Calculated properties

At the HISS level, interstitial Ir in monoclinic HfO2 (space group P21/c) (net spin 0 μB at charge +1 and 1 μB at charge 0) (remark: one charge is never the lowest (negative U); the host also self-traps holes; such values missed their lab check) shows a vertical emission energy if radiative (hole capture at charge 0) of 3.70 eV and a vertical photoionization energy (hole release from charge +1) of 6.53 eV.